Simulation summary

formula; symmetry; case; functional; remark; result
hexagonal La2O3; P-3m1; Fe on La's site, net spin 6 μB at charge +3 and 7 μB at charge +2, in a metastable form at charge +3; HISS; "the same atoms are lower as another defect; may be a broken-symmetry spin state; such values missed their lab check"; vertical transition energy for radiative electron capture, initial charge state +3 3.69 eV
baddeleyite-type HfO2; -; Ca–Nb defect pair (Ca_Hf–Nb_Hf), charge 0, spin 1/2, about C1 symmetry, nucleus: Nb with 7 O at 1.86 to 2.32 Å, part of the defect, 3.73 Å from the atom with the most spin; PBEsol on HSE06 geometries; "not checked against measurements; this charge is never the stable one"; ⁹³Nb quadrupole coupling constant e²Qq/h -70.7 MHz
amorphous Ga-Zn-O with Ga:Zn = 2:1; -; "O atom (bonded to 3 Ga; 3.71 Å from the defect) at interstitial H (charge +1; as a hydroxyl; nearest metals Ga at 2.3 Å, Ga at 2.5 Å, Ga at 2.5 Å, Ga at 2.7 Å and Zn at 2.8 Å)"; r²SCAN; "such values missed their lab check; a learned potential made the glass; includes a lasting rearrangement of the glass"; "nuclear quadrupole coupling constant C_Q of ¹⁷O 5.27 MHz; electric-field-gradient (EFG) asymmetry η 0.49"
α-quartz SiO2; -; N–Na defect pair (N_O–Na_i), most stable geometry for each charge state; r²SCAN; not checked against measurements; "relaxation volume of the defect with charge 0 21.8 Å3; slope of the defect formation energy versus biaxial strain in the (001) plane (tensile positive) for charge state 0 -121 meV/%; rate of change of the formation energy with uniaxial-stress tensile strain along [100], q = 0, lowest value over orientations -85 meV/%; rate of change of the formation energy with uniaxial-stress tensile strain along [100], q = 0, highest value over orientations -1 meV/%"
amorphous In-Zn oxide (In:Zn = 5:1); -; "O atom (bonded to 3 In and 1 Zn; 3.75 Å from the defect) at an O vacancy holding one H (charge +1; as H on metal; the missing O was bonded to 3 In and 1 Zn; nearest metals In at 2.1 Å, In at 2.2 Å, In at 2.6 Å, Zn at 3.3 Å and In at 3.4 Å)"; LAK on r²SCAN geometries; "such values missed their lab check; a learned potential made the glass"; nuclear quadrupole coupling constant C_Q of ¹⁷O 2.34 MHz
CoF2 (bulk); P42/mnm; etch reaction CoF2(s) + Hacac(g) → CoF(acac)(g) + HF(g); HSE06-D3(BJ)//r²SCAN+rVV10; only r2SCAN+rVV10 has a lab check's verdict; net reaction energy per atom removed 2.25 eV
In-Ga-Zn oxide (amorphous, 1:1:4 metal atomic ratio); -; "In atom (with a share of the trapped electrons; neighbours O at 2.17, 2.28, 2.29 and 2.44 Å; H at 2.02 Å; nearest metal In at 2.80 Å; 2.02 Å from the defect) at an O vacancy with one H 3.6 Å away (charge -1; as H on metal; the missing O was bonded to 2 In and 2 Zn; the metals nearest to the vacant site are In at 1.8 Å, In at 2.1 Å, Zn at 2.3 Å, Zn at 2.4 Å and In at 3.5 Å)"; LAK ΔSCF on r²SCAN geometries; "not checked against measurements; a learned potential made the glass; it may ionize in a larger cell; metals trap two of the electrons, and in HSE06 such forms are almost never as stable as charge +1; without the cell's charged background, about 0.2 eV higher per unit of positive charge"; In 3d chemical shift in binding energy, referenced to the average of all In sites in the defect-free film -0.68 eV
amorphous In-Zn oxide (In:Zn = 1:2); -; Zn atom (bonded to 4 O at 1.94 to 2.05 Å), defect-free, quenched sample 4; LAK on r²SCAN geometries; "such values missed their lab check; a learned potential made the glass"; ⁶⁷Zn NQCC (C_Q) 13.3 MHz
In-Ga-Zn oxide (amorphous, 10:1:1 metal atomic ratio); -; "In atom (bonded to 6 O; to 5 O without the defect; 2.72 Å from the defect) at interstitial H (charge -1; as a hydroxyl; nearest metals Ga at 2.4 Å, In at 2.6 Å, In at 2.7 Å, In at 2.7 Å and In at 3.2 Å)"; HSE06 on r²SCAN geometries; "such values missed their lab check, which had only other elements; a learned potential made the glass; metals trap two of the electrons, and in HSE06 such forms are almost never as stable as charge +1; includes a lasting rearrangement of the glass"; ¹¹⁵In NMR quadrupolar coupling parameter C_Q 193 MHz
amorphous In-Zn oxide (In:Zn = 1:3); -; "O atom (of a hydroxyl; neighbours Zn at 2.04 Å (which has 4 O), Zn at 2.07 Å (4 O), In at 2.31 Å (6 O); H at 1.005 Å; 1.01 Å from the defect) at interstitial H (charge +1; as a hydroxyl; nearest metals Zn at 2.2 Å, Zn at 2.5 Å, In at 2.7 Å, In at 2.8 Å and Zn at 2.8 Å), 1 eV broadening, energy scale calibrated to ZnO's measured peak"; LAK with a full core hole on r²SCAN geometries; "such values missed their lab check; a learned potential made the glass"; "O K-edge onset energy (σ = 0.25 Mb) 533.29 eV; absorption-weighted mean photon energy ⟨E⟩ at the O K edge from 528 to 548 eV 539.36 eV; O K-edge XAS peak position (only peak) 539.3 eV"
otherwise clean Si0.5Ge0.5(001)-2×1, strained to the lattice of Si (−2.0%); -; "reaction Si2H5* → SiH2* + SiH3* (decomposition of an adsorbed fragment; the group's SiH3 moves to a surface Si atom that is two bonds from its site, and its Si atom bonds to a surface Ge atom that is two bonds from its site) at the two atoms of one dimer (Si-Si2H5 and Si-H), 2.36 nm² cell"; RPBE//r²SCAN+rVV10; "not checked against measurements; one random arrangement of the alloy; the reference surface isn't in its lowest form"; reaction energy for forming the product at the most favorable site found -0.65 eV
TiB2; P6/mmm, hexagonal; AlB2-type phase, under pure shear stress on (10-10) along [-12-10]; r²SCAN; -; "strain perpendicular to the slip plane at a shear strain of 21% 2.2 %; strain perpendicular to the slip plane at a shear strain of 24.5% 3.0 %; strain perpendicular to the slip plane at a shear strain of 28% 4.0 %; strain perpendicular to the slip plane at a shear strain of 29.8% 4.7 %; strain perpendicular to the slip plane at a shear strain of 30.6% 5.1 %; strain perpendicular to the slip plane at a shear strain of 31.5% 5.6 %"
In-Ga-Zn oxide (amorphous, 1:2:1 metal atomic ratio); -; "O atom (bonded to 1 Ga and 2 Zn; 2.86 Å from the defect) at an O vacancy holding one H (charge -1; as H on metal; the missing O was bonded to 1 In and 2 Ga; nearest metals Ga at 1.9 Å, Ga at 1.9 Å, Zn at 3.0 Å, Ga at 3.1 Å and Ga at 3.2 Å)"; LAK on r²SCAN geometries; "such values missed their lab check; a learned potential made the glass; it may ionize in a larger cell; metals trap two of the electrons, and in HSE06 such forms are almost never as stable as charge +1; includes a lasting rearrangement of the glass"; nuclear quadrupole coupling constant C_Q of ¹⁷O 5.13 MHz
CoCl2* → CoCl* + Cl* on the Si-terminated CoSi2(111) surface with 5.4 CH3/nm² preadsorbed; -; slab area 1.12 × 10⁻¹⁴ cm² per cell; rev-vdW-DF2; "this method missed its lab check on clean surfaces' barriers; the saddle has no imaginary mode on a rigid slab; the surface itself rearranges"; "apparent activation barrier, referenced to the gas-phase reactant -3.43 eV; difference in gas-referenced transition-state energy between the covered and clean surfaces (covered − clean) -0.12 eV"
amorphous In-Ga-Zn oxide (In:Ga:Zn = 3:2:1); -; "In atom (neighbours O at 2.04, 2.10, 2.10 and 2.23 Å; H at 1.89 Å; nearest metal In at 3.14 Å; 1.89 Å from the defect) at an O vacancy holding one H (charge +1; as H on metal; the missing O was bonded to 4 In; nearest metals In at 2.0 Å, In at 2.2 Å, In at 2.2 Å, In at 2.3 Å and Ga at 3.3 Å)"; LAK on r²SCAN geometries; "such values missed their lab check, which had only other elements; a learned potential made the glass"; "¹¹⁵In NMR quadrupolar coupling parameter C_Q 164 MHz; electric-field-gradient (EFG) asymmetry η 0.71"
the reaction MoCl4* → MoCl3* + Cl* on Mo/Si-terminated tetragonal MoSi2(110); -; -; RPBE//rev-vdW-DF2; this method puts whole depositions too far uphill; ΔE of reaction with adsorbates at infinite separation 0.20 eV